TS of the protolysis TaI$_{5}$(g) + CH$_{3}$SH(g) → Ta(CH$_{3}$S)I$_{4}$(g) + HI(g), singlet PES by ωB97X-D3(BJ) => Ta-I distance (breaking bond) 3.06 angstrom, MBO of the breaking Ta–I bond 0.51, H-S distance (breaking bond) 1.97 angstrom, MBO of the breaking H–S bond 0.18, d(Ta–S) of the forming bond 2.46 angstrom, Mayer bond order between the bond-forming Ta and S atoms 1.00